formula & symmetry & system & method & result \\
\hline
ZnSn2MgO4 & P4mm & - & LDA & hole effective mass m_h* harmonically averaged over directions 1.260 m₀ \\
FeYAsS & P4/nmm & spins alternating (001) planes & WC & density of states N(E) averaged over approximately E_F ± 0.4 eV 0.605 states/eV per atom; highest spin moment of any atom 1.968 μB \\